First-principles data

PBEsol predicts that Sc3Au2Zn (P4/mmm) has a bulk modulus B of 104 GPa.